DFT results

Compound & System & Functional & Remark & Effective coordination number in cation layer 1, counted from the positively polarized surface \\
\hline
freestanding (101)-oriented HfO$_2$ thin film 10 cation layers thick, cut from the ferroelectric orthorhombic Pca2_1 phase & polar axis c, bare & r2SCAN+rVV10 & not checked against measurements; it may have no barrier to the lower form; only metastable & 5.3 \\